ferroelectric orthorhombic ZrO$_{2}$, $\mathrm{S_{O}}$, 4a site, nearest neighbours 3 Zr + 1 O, d$_{avg}$ = 2.23 Å by DD-RSH-CAM (remark: this charge state isn't settled) -> closest sulfur–zirconium distance, charge state -1 2.40 Å, off-centre displacement of the S atom at charge -1 0.41 Å, closest sulfur–zirconium distance, charge state -2 2.41 Å, off-centre displacement of the S atom at charge -2 0.39 Å, closest sulfur–zirconium distance, charge state -4 2.42 Å, off-centre displacement of the S atom at charge -4 0.24 Å